First-principles data

We ran LAK on r²SCAN geometries on a Zn atom (bonded to 3 O; to 4 O without the defect; 2.53 Å from the defect) at an O vacancy (charge 0; the missing O was bonded to 3 In and 1 Zn; nearest metals In at 1.8 Å, In at 2.0 Å, Zn at 2.5 Å, In at 2.7 Å and In at 3.5 Å) in a-In-Zn-O (cation ratio In:Zn = 1:3) (remark: such values missed their lab check; a learned potential made the glass; it may ionize in a larger cell) and found that its C_Q (e²qQ/h) of ⁶⁷Zn is 33.8 MHz.
When a Zn atom (bonded to 4 O at 1.96 to 2.05 Å) in a-In-Zn-O (cation ratio In:Zn = 1:2) (undefected host, quenched structure no. 5) is calculated with r²SCAN (remark: such values missed their lab check; a learned potential made the glass), the C_Q (e²qQ/h) of ⁶⁷Zn is -17.1 MHz and the EFG tensor asymmetry is 0.47.
We ran r²SCAN on a Zn atom (bonded to 4 O; 3.96 Å from the defect) at interstitial H (charge -1; as a hydroxyl; nearest metals Ga at 2.5 Å, Zn at 2.6 Å, Zn at 2.7 Å, Zn at 2.8 Å and Ga at 2.8 Å) in a-Ga-Zn-O (cation ratio Ga:Zn = 1:2) (remark: such values missed their lab check; a learned potential made the glass; metals trap two of the electrons, and in HSE06 such forms are almost never as stable as charge +1) and found that its C_Q (e²qQ/h) of ⁶⁷Zn is 11.8 MHz and its EFG tensor asymmetry is 0.44.
We ran HSE06 on r²SCAN geometries on a Zn atom (bonded to 4 O at 1.96 to 2.01 Å) (the lower in coupling of 2 such) in amorphous Ga-Zn oxide (Ga:Zn = 1:5) (defect-free, quenched sample 7) (remark: such values missed their lab check; a learned potential made the glass) and found that its C_Q (e²qQ/h) of ⁶⁷Zn is -11.5 MHz.
We ran HSE06 on r²SCAN geometries on a Zn atom (bonded to 4 O; 3.39 Å from the defect) at an O vacancy (charge 0; the missing O was bonded to 1 In and 3 Zn; nearest metals In at 2.1 Å, Zn at 2.2 Å, Zn at 2.5 Å, Zn at 2.7 Å and Zn at 3.1 Å) in a-In-Zn-O (cation ratio In:Zn = 1:5) (remark: such values missed their lab check; a learned potential made the glass; it may ionize in a larger cell; the sign means little, as η is near 1) and found that its C_Q (e²qQ/h) of ⁶⁷Zn is 17.0 MHz.
When a Zn atom (bonded to 4 O at 1.97 to 2.11 Å) in amorphous In-Ga-Zn oxide (In:Ga:Zn = 2:1:3) (defect-free, quenched sample 3) is calculated with r²SCAN (remark: such values missed their lab check; a learned potential made the glass), the C_Q (e²qQ/h) of ⁶⁷Zn is 22.0 MHz and the EFG tensor asymmetry is 0.23.
We ran LAK on r²SCAN geometries on a Zn atom (with a share of the trapped electrons; neighbours O at 1.94 and 1.99 Å; nearest metal Zn at 2.38 Å; 1.77 Å from the defect) at an O vacancy (charge 0; the missing O was bonded to 4 Zn; nearest metals Zn at 1.8 Å, Zn at 1.8 Å, Zn at 1.9 Å, Zn at 3.0 Å and Ga at 3.3 Å) in a-Ga-Zn-O (cation ratio Ga:Zn = 1:1) (remark: such values missed their lab check; a learned potential made the glass) and found that its C_Q (e²qQ/h) of ⁶⁷Zn is 42.8 MHz and its EFG tensor asymmetry is 0.59.